DFT results

1. FrPbBi(100) surface in Imm2, 10.3 Å thick: HSE06 hybrid DFT theoretical bandgap energy 0.91 eV
2. ordered Sn0.5Ge0.5Se0.25Te0.75 in P-1: r2SCAN meta-GGA theoretical bandgap energy 0.28 eV
3. Mg5VO6 in C2/m, (010) surface, 9.0 Å film: HSEsol theoretical bandgap energy 0.00 eV
4. La5NiTe2(010) surface in Pbam, 18.8 Å thick: HSE06 hybrid DFT theoretical bandgap energy 0.00 eV
5. palladium silicide in P4/nmm: HSE06 hybrid DFT theoretical bandgap energy 0.00 eV; vs measured: Pd2Si (P-62m): band gap = 0 eV (a metal, no gap)
6. CuAl2Se3I in Cm: HSE06 hybrid DFT theoretical bandgap energy 2.35 eV
7. Sr2Ag in Pnma: HSE06 hybrid DFT theoretical bandgap energy 0.00 eV
8. SrInP(100) surface in P4/nmm, 10.7 Å thick: r2SCAN meta-GGA theoretical bandgap energy 0.00 eV